Within DFT (PBEsol), N$_2$TaZr (P$\bar{3}$m1) (remark: doubtful) is found to have a resistivity times mean free path, ρλ (along c) of 18.94 10⁻¹⁶ Ω m².
B1 cadmium telluride (+1% biaxial strain parallel to (001), zero out-of-plane strain) was studied in DFT (r2SCAN) (remark: doubtful), where its density of states at the Fermi level equals 0.406 states/eV per atom.
Within DFT (PBE), B1 lithium chloride is found to have a mean electron mass of 0.47 m_e.
O$_6$RuSnSr$_2$ (P4/mmm) was studied in DFT (PBE) (remark: not the ground state), where its net moment equals 0.19 μB/atom.
Within WC, YScAlN3 (P3m1) (remark: doubtful: it includes the strain energy of another functional's geometry) is found to have an energy of formation of -1.85 eV/atom.
Within DFT (r2SCAN), GePdPt$_3$Si$_3$ (Pm) is found to have a lattice constant a of 5.657 Å, a lattice constant b of 3.594 Å, a lattice constant c of 6.043 Å, a density of 11.47 g/cm³, a mean distance to the nearest neighbour of 2.433 Å and a β of the conventional cell of 90.12 °.
AlInN$_2$ (P3m1) (uniaxially strained by +3% along [0001]) was studied in GW (G0W0 from PBE), where its calculated smallest direct gap equals 1.032 eV. In experiments on Al0.5In0.5N (alloy, wurtzite, P63mc), the optical gap is 2.56 eV (film, sputtered on sapphire, degenerate n-type 10^20-10^21 cm-3, Burstein-Moss shifted).
Within PET-MAD-S 1.6 (machine-learned potential), Ge$_2$SiSn (Pmm2) (P = 4 GPa) is found to have a lowest optical phonon at the zone centre (negative if imaginary) of 67.66 cm⁻¹.